Computed values

Crystal; Symmetry; Theory; Cell volume per atom [Å^3/atom]
CsRb2SbF6; R3; HSE; 22.5
orthorhombic bismuth diselenide (BiSe2); Ibam, no. 72; LDA; 27.2
InGaS2Se; Cm; r2SCAN+SOC; 25.2
trigonal CaBe2P2; P-3m1, no. 164; BEEF-vdW; 16.1